ScGd3O6 (Cmc2_1) was studied in DFT (r2SCAN), where its spontaneous polarisation equals 24.7 μC/cm², its switching barrier upper bound equals 92.0 meV/atom, its polar well depth upper bound equals 92.0 meV/atom, its ideal switching field upper bound equals 98.7 MV/cm and its non-polar reference's energy above the crystal equals 92.0 meV/atom.
Ba2V3O9 (P21) was studied in r2SCAN+U, where its spontaneous polarisation equals 7.9 μC/cm² and its switching barrier upper bound equals 6.9 meV/atom.
GaSeS (P1) was studied in r2SCAN+rVV10, where its spontaneous polarisation equals 72.1 μC/cm², its switching barrier upper bound equals 186 meV/atom, its polar well depth upper bound equals 21.4 meV/atom, its ideal switching field upper bound equals 73.3 MV/cm and its non-polar reference's energy above the crystal equals 21.4 meV/atom.
wurtzite MgTe (P63mc) was studied in r2SCAN+rVV10, where its spontaneous polarisation equals 43.8 μC/cm², its switching barrier upper bound equals 85.2 meV/atom, its polar well depth upper bound equals 85.2 meV/atom, its ideal switching field upper bound equals 25.1 MV/cm and its non-polar reference's energy above the crystal equals 85.2 meV/atom.
Within DFT (r2SCAN), WCaSr2O6 (Pmmn) is found to have a spontaneous polarisation of 0.0 μC/cm².
V3CrMg2S8 (R-3m) was studied in DFT (r2SCAN), where its spontaneous polarisation equals 0.0 μC/cm².
Within r2SCAN+rVV10, C8H6CdClN3O3S (P2_1) is found to have a spontaneous polarisation of 1.0 μC/cm², a switching barrier upper bound of 2.1 meV/atom, a polar well depth upper bound of 2.1 meV/atom, an ideal switching field upper bound of 44.2 MV/cm and a non-polar reference's energy above the crystal of 2.1 meV/atom.
Within DFT (r2SCAN), cervantite (antimony tetroxide) is found to have a spontaneous polarisation of 5.8 μC/cm², a switching barrier upper bound of 3.1 meV/atom, a polar well depth upper bound of 3.1 meV/atom, an ideal switching field upper bound of 10.4 MV/cm and a non-polar reference's energy above the crystal of 3.1 meV/atom.
VMgSiO5 (P1) was studied in r2SCAN+U, where its spontaneous polarisation equals 46.6 μC/cm² and its switching barrier upper bound equals 6.3 meV/atom.
zinc oxide (P6_3mc) was studied in DFT (r2SCAN), where its spontaneous polarisation equals 87.2 μC/cm², its switching barrier upper bound equals 265 meV/atom, its polar well depth upper bound equals 265 meV/atom, its ideal switching field upper bound equals 114 MV/cm and its non-polar reference's energy above the crystal equals 265 meV/atom.
Within DFT (r2SCAN), ordered ZnSe0.2S0.8 (P3m1) is found to have a spontaneous polarisation of 62.3 μC/cm², a switching barrier upper bound of 165 meV/atom, a polar well depth upper bound of 165 meV/atom, an ideal switching field upper bound of 50.6 MV/cm and a non-polar reference's energy above the crystal of 165 meV/atom.
TaZn2N3 (Cmc2_1) was studied in DFT (r2SCAN), where its spontaneous polarisation equals 121 μC/cm², its switching barrier upper bound equals 97.1 meV/atom, its polar well depth upper bound equals 97.1 meV/atom, its ideal switching field upper bound equals 29.8 MV/cm and its non-polar reference's energy above the crystal equals 97.1 meV/atom.
Within r2SCAN+rVV10, orthorhombic silicon phosphide is found to have a spontaneous polarisation of 0.0 μC/cm², a switching barrier upper bound of 3.2 meV/atom, a polar well depth upper bound of 3.2 meV/atom and a non-polar reference's energy above the crystal of 3.2 meV/atom.
Within r2SCAN+rVV10, MgZnSe2 (Pna21) is found to have a spontaneous polarisation of 54.4 μC/cm², a switching barrier upper bound of 121 meV/atom, a polar well depth upper bound of 121 meV/atom, an ideal switching field upper bound of 29.7 MV/cm and a non-polar reference's energy above the crystal of 121 meV/atom.
bismuth stannate (Cc) was studied in DFT (r2SCAN), where its spontaneous polarisation equals 4.4 μC/cm², its switching barrier upper bound equals 8.8 meV/atom, its polar well depth upper bound equals 8.8 meV/atom, its ideal switching field upper bound equals 35.5 MV/cm and its non-polar reference's energy above the crystal equals 8.8 meV/atom.
Within r2SCAN+U, NiSrF4 (Cmc2_1) is found to have a spontaneous polarisation of 12.5 μC/cm², a switching barrier upper bound of 39.5 meV/atom, a polar well depth upper bound of 39.5 meV/atom, an ideal switching field upper bound of 57.9 MV/cm and a non-polar reference's energy above the crystal of 39.5 meV/atom.
CrZn3N4 (Pmn2_1) was studied in DFT (r2SCAN), where its spontaneous polarisation equals 144 μC/cm², its switching barrier upper bound equals 259 meV/atom, its polar well depth upper bound equals 259 meV/atom, its ideal switching field upper bound equals 42.0 MV/cm and its non-polar reference's energy above the crystal equals 259 meV/atom.
Within DFT (r2SCAN), Pb5Zr2Ti3O15 (Pmm2) is found to have a spontaneous polarisation of 97.8 μC/cm², a switching barrier upper bound of 44.9 meV/atom, a polar well depth upper bound of 44.9 meV/atom, an ideal switching field upper bound of 8.3 MV/cm and a non-polar reference's energy above the crystal of 44.9 meV/atom. In the lab, PbZr0.4Ti0.6O3 (alloy, P4mm) shows a spontaneous polarisation of 65 μC/cm² (along [001], remanent, at zero field, epitaxial 600 nm film on SrTiO3 (100), polarization loop).
BrCl (Cmcm) was studied in r2SCAN+rVV10, where its spontaneous polarisation equals 0.0 μC/cm².
Li3GaF6 (Pna21) was studied in DFT (r2SCAN), where its spontaneous polarisation equals 0.0 μC/cm², its switching barrier upper bound equals 12.7 meV/atom, its polar well depth upper bound equals 12.7 meV/atom and its non-polar reference's energy above the crystal equals 12.7 meV/atom.
epsilon-VO(PO4) (Cc) was studied in DFT (r2SCAN), where its spontaneous polarisation equals 66.2 μC/cm², its switching barrier upper bound equals 73.3 meV/atom, its polar well depth upper bound equals 73.3 meV/atom, its ideal switching field upper bound equals 27.7 MV/cm and its non-polar reference's energy above the crystal equals 73.3 meV/atom.
Within DFT (r2SCAN), VBiBa2O6 (Cmc2_1) is found to have a spontaneous polarisation of 11.2 μC/cm², a switching barrier upper bound of 15.1 meV/atom, a polar well depth upper bound of 5.3 meV/atom, an ideal switching field upper bound of 50.2 MV/cm and a non-polar reference's energy above the crystal of 5.3 meV/atom.
CdCN3H6I3 (Cc) was studied in r2SCAN+rVV10, where its spontaneous polarisation equals 9.2 μC/cm², its switching barrier upper bound equals 3.7 meV/atom, its polar well depth upper bound equals 2.1 meV/atom, its ideal switching field upper bound equals 14.7 MV/cm and its non-polar reference's energy above the crystal equals 2.1 meV/atom.
SnZrCa2O6 (R3) was studied in DFT (r2SCAN), where its spontaneous polarisation equals 40.0 μC/cm², its switching barrier upper bound equals 10.0 meV/atom, its polar well depth upper bound equals 10.0 meV/atom, its ideal switching field upper bound equals 7.2 MV/cm and its non-polar reference's energy above the crystal equals 10.0 meV/atom.